| Compound | Space group | Case | Method | Remark | Result |
|---|---|---|---|---|---|
| monoclinic ZrO2 | P21/c | interstitial N, net spin 0 μB at charge +1 and 1 μB at charge 0, in a metastable form at charge +1 | DD-r2SCAN | a lower electronic state was found; one charge is never the lowest (negative U); the host also self-traps holes; such values missed their lab check | vertical luminescence energy for valence-band hole capture, initial defect charge 0 0.58 eV |
| monoclinic HfO<sub>2</sub> | P2<sub>1</sub>/c | vacancy-W pair (V<sub>Hf</sub>–W<sub>Hf</sub>), total magnetization (μB): 1 for q = +1, 0 for q = 0, metastable minimum for q = 0 | HISS | one charge is never the lowest (negative U); the host also self-traps holes; such values missed their lab check | vertical luminescence energy for valence-band hole capture, initial defect charge 0 0.65 eV; vertical optical transition energy for hole ionization at q = +1 4.06 eV |
| wurtzite GaN | - | vacancy-S pair (V<sub>Ga</sub>–S<sub>N</sub>), overall spin moment 2 μB when the defect charge is 0, 1 μB when it is -1 | DD-r2SCAN | such values missed their lab check | vertical emission energy for recombination of a conduction band electron with the defect in charge state 0 1.22 eV; Franck-Condon photoionization energy for electron release from charge -1 2.50 eV; vertical luminescence energy for valence-band hole capture, initial defect charge -1 1.19 eV; vertical optical transition energy for hole ionization at q = 0 2.48 eV |
| B1 MgO | - | Os incorporated on the Mg sublattice, overall spin moment 2 μB when the defect charge is +2, 1 μB when it is +1 | r²SCAN | such energies were too low in their lab check | vertical emission energy for recombination of a conduction band electron with the defect in charge state +2 2.74 eV; Franck-Condon photoionization energy for electron release from charge +1 4.97 eV; vertical luminescence energy for valence-band hole capture, initial defect charge +1 0.72 eV; vertical optical transition energy for hole ionization at q = +2 2.95 eV |
| α-quartz SiO2 | P3221 | S on O's site next to interstitial H, net spin 1 μB at charge 0 and 0 μB at charge -1, in a metastable form at charge -1 | HISS | one charge is never the lowest (negative U); such values missed their lab check | vertical emission energy for recombination of a conduction band electron with the defect in charge state 0 0.67 eV; Franck-Condon photoionization energy for electron release from charge -1 6.07 eV; vertical luminescence energy for valence-band hole capture, initial defect charge -1 2.91 eV; vertical optical transition energy for hole ionization at q = 0 8.31 eV |
| HfZrO4 | Pc | Rh on Hf's site, net spin 1 μB at charge -2 and 0 μB at charge -3, in a metastable form at charge -3 | DD-r2SCAN | a lower electronic state was found; the host also self-traps holes; such values missed their lab check | vertical luminescence energy for valence-band hole capture, initial defect charge -3 3.76 eV |
| 3C-GaP | - | As incorporated on the Ga sublattice, overall spin moment 0 μB when the defect charge is +2, 1 μB when it is +1 | r²SCAN | the same atoms are lower as another defect; such energies were too low in their lab check | vertical emission energy for recombination of a conduction band electron with the defect in charge state +2 1.19 eV; Franck-Condon photoionization energy for electron release from charge +1 1.63 eV; vertical luminescence energy for valence-band hole capture, initial defect charge +1 0.22 eV; vertical optical transition energy for hole ionization at q = +2 0.66 eV |
| beta-Ga<sub>2</sub>O<sub>3</sub> | - | vacancy-Hf pair (V<sub>Ga</sub>–Hf<sub>Ga</sub>), Ga sites: CN = 4 to O, d<sub>avg</sub> = 1.84 Å, and CN = 4 to O, d<sub>avg</sub> = 1.84 Å, M = 1 μB (q = -1), 0 μB (q = -2), metastable at q = -1 | HSE | it has rearranged away from the named sites; one charge is never the lowest (negative U); such energies were too low in their lab check | vertical emission energy for recombination of a conduction band electron with the defect in charge state -1 1.37 eV; Franck-Condon photoionization energy for electron release from charge -2 3.80 eV |
| 4H-CSi | P6<sub>3</sub>mc | Mg-Mg pair (Mg<sub>Si</sub>–Mg<sub>Si</sub>), both on k sites of Si, spin moment 2 μB in charge state -2 and 1 μB in charge state -3 | HSE | the spin is unsure; the pair isn't bound at some charges; such energies were too low in their lab check | vertical emission energy for recombination of a conduction band electron with the defect in charge state -2 1.35 eV; Franck-Condon photoionization energy for electron release from charge -3 1.95 eV; vertical luminescence energy for valence-band hole capture, initial defect charge -3 1.19 eV; vertical optical transition energy for hole ionization at q = -2 1.79 eV |
| A-type La<sub>2</sub>O<sub>3</sub> | - | Sb incorporated on the La sublattice, overall spin moment 0 μB when the defect charge is 0, 1 μB when it is -1 | r²SCAN | one charge is never the lowest (negative U); the host also self-traps holes; such energies were too low in their lab check | vertical luminescence energy for valence-band hole capture, initial defect charge -1 1.96 eV |
| argutite (GeO<sub>2</sub>) | - | N incorporated on the O sublattice, total magnetization (μB): 1 for q = +4, 0 for q = +3, metastable minimum for q = +3 | DD-r2SCAN | it has rearranged away from the named sites; the same atoms are lower as another defect; one charge is never the lowest (negative U); such values missed their lab check | vertical emission energy for recombination of a conduction band electron with the defect in charge state +4 1.76 eV; vertical optical transition energy for hole ionization at q = +4 3.24 eV |
| sinoite (N<sub>2</sub>OSi<sub>2</sub>) | - | Cu incorporated on the Si sublattice, overall spin moment 4 μB when the defect charge is +1, 3 μB when it is 0 | r²SCAN | one charge would lose its carrier to a band; such energies were too low in their lab check | vertical emission energy for recombination of a conduction band electron with the defect in charge state +1 5.23 eV; vertical optical transition energy for hole ionization at q = +1 0.40 eV |
| cubic AsGa | - | Ag incorporated on the Ga sublattice, overall spin moment 2 μB when the defect charge is 0, 1 μB when it is -1 | r²SCAN | such energies were too low in their lab check | vertical emission energy for recombination of a conduction band electron with the defect in charge state 0 0.65 eV; Franck-Condon photoionization energy for electron release from charge -1 0.79 eV; vertical luminescence energy for valence-band hole capture, initial defect charge -1 0.17 eV; vertical optical transition energy for hole ionization at q = 0 0.30 eV |